{"compound": "LiLuO2", "space_group": "P2/m", "method": "HSE", "volume [Å3/atom]": 12.6}